Calculated properties

Q: What does HSE06-D3(BJ)//r²SCAN+rVV10 give for the reaction TiCl4 → TiCl3* + Cl* (dissociative adsorption) on clean AlN(10-10) (cell cross-section 0.93 nm² parallel to the surface) (remark: not checked against measurements; other bonds change too; that state lies past the path's highest saddle)?
A: The E<sub>ads</sub> before reaction (negative = bound) is -4.35 eV.

Q: What does RPBE//r²SCAN+rVV10 give for the etch step CF4(g) → CF (on 3 Ta) + 3 F (each on 3 Ta) (CF4 breaking its C-F bond) on bare Ta(110) (1.23 nm² cell) (remark: not checked against measurements)?
A: The E<sub>ads</sub> before reaction (negative = bound) is 0.08 eV and the reaction energy ΔE<sub>r</sub> from the isolated reactants to the product is -5.64 eV.

Task: estimate the rev-vdW-DF2//r²SCAN+rVV10 result for the etch step (*Si)2(*SiF)CF + HF(g) → (*Si)2CHF + *SiF2 (HF breaking the C-Si dimer bond; C in place of the reacting Si atom) on (2×1)-reconstructed Si(100) surface with each dimer atom capped by a single F (computational cell spanning 1.18 nm² in the surface plane) (remark: not checked against measurements).
Answer: adsorption energy E<sub>ads</sub> before reaction (negative = exothermic) -0.36 eV

Task: estimate the HSE06-D3(BJ)//r²SCAN+rVV10 with a CCSD(T) cluster correction result for the etch step (*O)3Si(OCH3) + HF(g) → (*O)3SiF + CH3OH(g) (HF replacing OCH3) on low-cristobalite SiO<sub>2</sub>(101) with 4.9 OCH<sub>3</sub> per square nanometre (computational cell spanning 1.63 nm² in the surface plane) (remark: not checked against measurements).
Answer: adsorption energy E<sub>ads</sub> before reaction (negative = exothermic) -0.43 eV, overall reaction energy (isolated reactants to isolated products) -0.25 eV, adsorbed product complex energy with respect to the isolated reactants -0.61 eV and desorption energy of the gas-phase product 0.36 eV

Task: estimate the HSE06-D3(BJ)//r²SCAN+rVV10 result for the reaction O-WF5* + H2O → O-WF4(OH)* + HF (co-reactant's ligand exchange; following O-H* + WF6 → O-WF5* + HF; the grafted W is bonded to one O of the surface) on hydroxylated α-Al2O3(0001), with 15.3 bridging OH per nm² (1.37 nm² cell) (remark: not checked against measurements).
Answer: adsorption energy E<sub>ads</sub> of the reactant (negative = exothermic) -0.66 eV and final-state energy with the by-product desorbed, referenced to the isolated reactants (best site found) -0.07 eV

Task: estimate the ωB97M-V//r²SCAN+rVV10 result for the ligand transfer Cl* + Al(CH3)3 → CH3* + AlCl(CH3)2, which hands CH3 to a top Cu atom (originally bonded to 3 Cl) on CuCl(110) (simulation cell with a 1.60 nm² cross-section parallel to the surface) (remark: not checked against measurements; the whole slab distorted, so it may not be the real surface).
Answer: E<sub>ads</sub> before reaction (negative = bound) -0.71 eV and reaction energy from the separated reactants to the separated products, in the surface's lowest form found -0.05 eV

Q: What does r²SCAN+rVV10 give for the ligand transfer F* + AlCl(CH3)2 → Cl* + AlF(CH3)2, which hands Cl to a top La atom (originally bonded to 9 F; already with 1 Cl in place of as many F) on LaF3(0001) (1.33 nm² cell) (remark: not checked against measurements)?
A: The E<sub>ads</sub> before reaction (negative = bound) is -1.85 eV.

Q: What does rev-vdW-DF2//r²SCAN+rVV10 give for the etch step HBr(g) → Br (on 1 Hf) + H (on 1 O), with the surface's Hf-F and Hf-F formed, and O-Hf and Hf-F parted (HBr splitting its H-Br bond, starting over Hf and O) on surface-fluorinated monoclinic HfO<sub>2</sub>(-111) (F coverage: 18.3 atoms/nm²) (simulation cell with a 1.31 nm² cross-section parallel to the surface) (remark: not checked against measurements; the surface is metastable, as it has a lower form)?
A: The E<sub>ads</sub> before reaction (negative = bound) is -0.24 eV and the reaction energy ΔE<sub>r</sub> from the isolated reactants to the product is 0.79 eV.

Q: What does RPBE//r²SCAN+rVV10 give for the reaction SnCl4(g) → SnCl3* + Cl* (dissociative adsorption) at the two atoms of one dimer (bare Ge and bare Ge) on otherwise chlorine-terminated Ge(001) 2x1 surface (cell cross-section 2.56 nm² parallel to the surface) (remark: not checked against measurements)?
A: The E<sub>ads</sub> before reaction (negative = bound) is 0.25 eV and the overall reaction energy, from the separated reactants to the product is -0.31 eV.

Q: What does RPBE//r²SCAN+rVV10 give for the ligand transfer F* + BF2Cl → Cl* + BF3, which hands Cl to a top Li atom (originally bonded to 5 F) on LiF(100) (simulation cell with a 1.18 nm² cross-section parallel to the surface) (remark: not checked against measurements)?
A: The E<sub>ads</sub> before reaction (negative = bound) is -0.13 eV, the final-state energy before desorption, relative to the separated reactants is 0.89 eV and the reaction energy from the separated reactants to the separated products, in the surface's lowest form found is -0.10 eV.

Task: estimate the HSE06-D3(BJ)//r²SCAN+rVV10 result for the reaction PH3(g) → PH2* + H* (dissociative adsorption; PH2 goes to the Ga atom and H to the As atom) at two bonded surface atoms (bare Ga and bare As) on adsorbate-free GaAs(110) at an in-plane lattice strain of −1.5% (cell cross-section 1.31 nm² parallel to the surface) (remark: not checked against measurements).
Answer: E<sub>ads</sub> before reaction (negative = bound) -0.95 eV and overall reaction energy, from the separated reactants to the product -0.66 eV

Q: What does rev-vdW-DF2//r²SCAN+rVV10 give for the reaction H2(g) → H* + H* (dissociative adsorption) at the two atoms of one dimer (bare As and bare As) on bare InAs(001)-β2(2×4) (topmost dimer, cell area 2.96 nm²) (remark: not checked against measurements)?
A: The E<sub>ads</sub> before reaction (negative = bound) is -0.08 eV and the overall reaction energy, from the separated reactants to the product is 0.80 eV.